compound, system, method, remark, log10(k_rev/s⁻¹) at 400 °C
"TiN (100), bare", "reaction [C2H2N3]* + MoO2Cl2 → Cl* + [C2H2N3]MoO2Cl* at a full inhibitor layer of 1,2,4-triazole (bound by triazole → C2H2N3* + ½ H2; 5.6 per nm²), less one molecule per cell,, 1.78 nm² surface unit cell, gas-phase pressure of 10 Pa", transition-state theory on rev-vdW-DF2//r2SCAN+rVV10, not checked against measurements; in the adsorbed product the ligand only bridges to the surface; with estimated vibrations, -1.0